| Compound | Case | Method | Trap level Et − Ev (1+/0) [eV] | Trap depth Ec − Et (1+/0) [eV] |
|---|---|---|---|---|
| tetragonal rutile tin(IV) oxide | Sc dopant on a Sn site (ScSn), net spin 2 μB at charge +1 and 1 μB at charge 0 | HSE06 hybrid DFT | 0.32 | 2.54 |